Calculated properties

With B3LYP-D4/C-PCM with 12 explicit outer waters, we obtain for [Si(C$_6$H$_4$O$_2$)$_3$]²⁻(aq) (octahedral, singlet, ligand bound by 6 phenolic O; ligand, in any protonation state: catecholate) a mean bond length from Si to the ligand's phenolic O of 1.793 Å, a hydrogen-bond number N$_{HB}$ (donor: solute, acceptor: outer waters) of 0.00 and a number of hydrogen bonds accepted from outer-sphere water molecules of 6. With B3LYP-D4/C-PCM with 12 explicit outer waters, we obtain for [SiO(C$_6$H$_4$O$_2$)(OH)$_2$]²⁻(aq) (tetrahedral, singlet, ligand bound by 1 phenolic O; ligand, in any protonation state: catecholate) a mean bond length from Si to the ligand's phenolic O of 1.674 Å, a mean Si=O distance of 1.588 angstrom, a mean Si–O(hydroxido) bond length of 1.649 angstrom, a hydrogen-bond number N$_{HB}$ (donor: solute, acceptor: outer waters) of 1 and a number of hydrogen bonds accepted from outer-sphere water molecules of 7.